First-principles data

According to DFT-LDA, Y3Fe2Ge7 (space group P2/m, #10) has a density of states within about 0.4 eV of the Fermi level of 0.580 states/eV per atom.

According to MEAM (force field), MnCo (space group Pmma) has a volume of 11.4 Å³ per atom.

At the DFT (r2SCAN) level, the (001) facet of Mn (space group Cmcm, #63) (13.1 Å thick film) (remark: doubtful) shows a mean distance to the nearest neighbour of 2.274 Å, a distance between the film's outermost nuclei of 11.30 Å and a shortest distance between two atoms of 2.244 Å.

According to DFT-LDA, the (11-20) facet of CsO3Br (space group R3m, #160) (16.1 Å thick film) (remark: doubtful: it includes the strain energy of another functional's geometry) has a surface energy of 0.23 J/m².

According to MACE-MPA-0 (machine-learned potential), a Bi atom occupying a Sb lattice site (site 4 of 7) in ordered In0.625Al0.375P0.125Sb0.875 (space group Pm, #6) (substituted fraction x = 1/14) has a substitution energy of 0.37 eV.

At the r2SCAN+SOC level, the (110) facet of CrPd4 (space group I4/m, #87) (4.3 Å thick film) (remark: not the ground state) shows a surface energy of 1.86 J/m².

At the DFT-LDA level, the (110) surface of Mg2NiAg (space group Fm-3m) (8.9 Å film) shows a work function of 4.15 eV.

At the HLE16 level, an ultrathin sheet of Pd2GeO6 (space group C2/m, #12) (3-layer slab) shows an ionization potential of 10.16 eV.